Simulation summary

r2SCAN meta-GGA gives Ca2AgWO6 (P1, triclinic) a DOS effective mass md* of the conduction band of 6.7 m0, a CB effective density of states at room temperature of 4.4e+20 per cm³, a ΔE to next CB (same spin) of 2.48 eV, a mh of 11 m0, a hole density-of-states effective mass of 14 m0 and an effective density of states in the valence band at room temperature of 1.4e+21 per cm³.